CuAgTl2F6 in No. 225 by HSE06+D3 => mean atomic volume 15.7 Å^3/atom
Al2Be2Se5 in No. 5 by HSE06 => calculated direct gap E_g^dir 3.30 eV
K3LuCl6 in P-31c by GGA-PBE => ΔH_f -2.16 eV/atom
TeS7Cl2 in No. 8 by HSE06 => calculated band gap 2.93 eV
Au6PdGd in No. 225 by r²SCAN (remark: the magnetic order is undecided) => maximum on-site magnetic moment 7.05 μ_B, magnetization 0.58 T, spin polarization ratio at the Fermi energy (absolute value) 4 %, energy of the lowest non-ferromagnetic order relative to the ferromagnetic state 3 meV per magnetic atom
LiRbTe in No. 194 by r²SCAN => D_calc 3.55 g/cc, decomposition energy ΔE_d (compound minus competing phases) 38 meV atom⁻¹, cohesive energy of the solid 2.75 eV/atom
SrBaI3 in No. 36 by r²SCAN => net magnetization 0.00 μB/atom
alpha-manganese sulfide by HSE06 => calculated band gap 2.87 eV